Calculated properties

Q: What does HSE06 hybrid DFT give for trigonal CNNb2Ta2 (space group P3m1, trigonal) (+2% biaxial strain in (0001), no Poisson relaxation)?
A: The computed band gap is 0.00 eV.